| Compound | Space group | Functional | Formation energy [eV/atom] | expt. |
|---|---|---|---|---|
| Th2RuC2 | I4/mmm, no. 139 | r2SCAN | -0.35 | - |
| spinel MgRh2O4 | - | r2SCAN | -1.50 | - |
| Ba2Bi | I4/mmm, no. 139 | PBEsol | -0.83 | - |
| P3NS3 | R3, no. 146 | r²SCAN+rVV10 | -0.12 | - |
| B-Ta2O5 | C2/c, no. 15 | HSE06 | -2.93 | Ta2O5 (phase not stated): formation enthalpy -2091.6 kJ/mol (298 K) |
| CsScI3 | P63/mmc, no. 194 | r²SCAN+rVV10 | -1.53 | - |
| CaHf2N3 | P-3m1, no. 164 | r²SCAN+rVV10 | -1.94 | - |
| Ba2BiScO6 | Fm-3m, no. 225 | HSE06 | -2.48 | - |
| Na2LiF3 | C2/m, no. 12 | PBEsol | -2.75 | - |
| Li2TbTl | Fm-3m, no. 225 | PBEsol | -0.28 | - |
| Cs2BiH | Pnma, no. 62 | r2SCAN | -0.41 | - |
| YScB4C4 | P4/m | r2SCAN | -0.47 | - |
| Ru3P2 | Pn-3m, no. 224 | r2SCAN | -0.34 | - |
| CaMgTi2O6 | R3, no. 146 | r2SCAN | -3.30 | - |
| Li2Ti3S6 | R-3 | r²SCAN+rVV10 | -1.64 | - |
| NiP8 | I-4 | r2SCAN | -0.06 | - |